First-principles data

When La6TcI10 [P-1, #2] is calculated with r2SCAN+rVV10, the La spin moment magnitude (with SOC) is 0.14 μB and the Tc spin moment magnitude (with SOC) is 0.24 μB.

When BaNiAtO6 [C2, #5] is calculated with r2SCAN+U, the Ni spin moment magnitude (with SOC) is 0.99 μB and the total ms (with SOC) is 1.00 μB per formula unit.

When Li4PaO5 [I4/m, #87] is calculated with DFT (r2SCAN), the O spin moment magnitude (with SOC) is 0.13 μB and the total ms (with SOC) is 0.79 μB per formula unit.

When Mn2Ni3Ir3 [Pmmm, #47] is calculated with DFT (r2SCAN), the Mn spin moment magnitude (with SOC) is 3.34 μB, the Ir spin moment magnitude (with SOC) is 0.13 μB and the total ms (with SOC) is 7.76 μB per formula unit.

We ran DFT (r2SCAN) on Y2Sn [P-62m, #189] and found that its Y spin moment magnitude (with SOC) is 0.45 μB and its total ms (with SOC) is 1.96 μB per formula unit.

We ran DFT (r2SCAN) on Sr2CmOsO6 [P21/c, #14] and found that its absolute local spin moment on curium including SOC is 6.03 μB, its Os spin moment magnitude (with SOC) is 1.30 μB and its total ms (with SOC) is 3.93 μB per formula unit.

When Ba5CmO6 [C2/m, #12] is calculated with DFT (r2SCAN), the absolute local spin moment on curium including SOC is 6.27 μB.

We ran DFT (r2SCAN) on Na3LiPu3S8 [R-3m, #166] and found that its Pu spin moment magnitude (with SOC) is 3.78 μB.

We ran DFT (r2SCAN) on USbN [P4/nmm, #129] and found that its U spin moment magnitude (with SOC) is 1.22 μB.

We ran r2SCAN+rVV10 on CsCdPuS3 [Cmcm, #63] and found that its Pu spin moment magnitude (with SOC) is 4.60 μB and its total ms (with SOC) is 4.86 μB per formula unit.

When K2Pu2Cl7 [Cmmm, #65] is calculated with r2SCAN+U, the Pu spin moment magnitude (with SOC) is 5.01 μB and the total ms (with SOC) is 10.73 μB per formula unit.

When Ba2ScPuO6 [Fm-3m, #225] is calculated with r2SCAN+U, the Pu spin moment magnitude (with SOC) is 2.56 μB.

We ran r2SCAN+U on FeInNpO6 [P42nm] and found that its Fe spin moment magnitude (with SOC) is 4.01 μB, its Np spin moment magnitude (with SOC) is 1.04 μB and its total ms (with SOC) is 5.94 μB per formula unit.

We ran DFT (r2SCAN) on Mn3FeIr4 [Pmmm, #47] and found that its Mn spin moment magnitude (with SOC) is 3.44 μB, its Fe spin moment magnitude (with SOC) is 3.15 μB and its total ms (with SOC) is 0.44 μB per formula unit.

We ran DFT (r2SCAN) on Sc3Sn [I4/mmm, #139] and found that its Sc spin moment magnitude (with SOC) is 0.22 μB and its total ms (with SOC) is 0.93 μB per formula unit.

When RaSrMnAmO6 [F-43m] is calculated with r2SCAN+U, the Mn spin moment magnitude (with SOC) is 2.75 μB and the Am spin moment magnitude (with SOC) is 4.26 μB.

When Na3Sr2EuBiAs2 [Amm2, #38] is calculated with r2SCAN+rVV10, the Eu spin moment magnitude (with SOC) is 6.90 μB and the total ms (with SOC) is 6.98 μB per formula unit.

We ran r2SCAN+rVV10 on Pa6BCl15 [Im-3m, #229] and found that its Pa spin moment magnitude (with SOC) is 0.75 μB.

When NaLa2WO6 [P21/c] is calculated with r2SCAN+U, the W spin moment magnitude (with SOC) is 0.41 μB.

We ran r2SCAN+U on Hg2VF8 [C2/m, #12] and found that its V spin moment magnitude (with SOC) is 0.76 μB.

We ran DFT (r2SCAN) on TaVPd6 [P4/mmm, #123] and found that its V spin moment magnitude (with SOC) is 2.19 μB.

We ran DFT (r2SCAN) on NpNbO4 [C2/c, #15] and found that its Np spin moment magnitude (with SOC) is 3.23 μB.

We ran DFT (r2SCAN) on MnIrPt6 [C2/m] and found that its Mn spin moment magnitude (with SOC) is 4.00 μB and its Ir spin moment magnitude (with SOC) is 0.20 μB.

When Ni2Ir [Cmcm, #63] is calculated with DFT (r2SCAN), the Ir spin moment magnitude (with SOC) is 0.42 μB and the total ms (with SOC) is 1.55 μB per formula unit.

When VWP4 [Cm, #8] is calculated with DFT (r2SCAN), the V spin moment magnitude (with SOC) is 0.44 μB and the total ms (with SOC) is 0.58 μB per formula unit.

When Rb3Mg2NpSe6 [C2/m] is calculated with r2SCAN+rVV10, the Np spin moment magnitude (with SOC) is 2.43 μB.

When VPt9Al2 [P4/mmm, #123] is calculated with DFT (r2SCAN), the V spin moment magnitude (with SOC) is 1.30 μB and the total ms (with SOC) is 0.81 μB per formula unit.

We ran r2SCAN+U+rVV10 on RbTlVI6 [P312, #149] and found that its V spin moment magnitude (with SOC) is 2.57 μB.

We ran r2SCAN+U on Fe2O2(TeO3) [P21/c] and found that its Fe spin moment magnitude (with SOC) is 3.91 μB.

When K2PuHfSe4 [P2/m, #10] is calculated with r2SCAN+rVV10, the Pu spin moment magnitude (with SOC) is 4.84 μB, the Hf spin moment magnitude (with SOC) is 0.16 μB and the total ms (with SOC) is 5.57 μB per formula unit.

When TlCuPdF5 [Imma, #74] is calculated with DFT (r2SCAN), the Cu spin moment magnitude (with SOC) is 0.75 μB.

When B2 PuRu is calculated with DFT (r2SCAN), the Pu spin moment magnitude (with SOC) is 4.39 μB, the Ru spin moment magnitude (with SOC) is 0.83 μB and the total ms (with SOC) is 4.10 μB per formula unit.